Simulation summary

[PET-MAD-S 1.6 (machine-learned potential)] Bi2ScIn3Sb2Te12, sheet: enthalpy of mixing from the two-dimensional end members BiIn₂SbTe₆ and BiSc₂SbTe₆ of the same structure type = 0.902 meV atom⁻¹
[PBE] Bi2Sc3InSb2Te12, sheet: enthalpy of mixing from the two-dimensional end members BiIn₂SbTe₆ and BiSc₂SbTe₆ of the same structure type = 3.270 meV atom⁻¹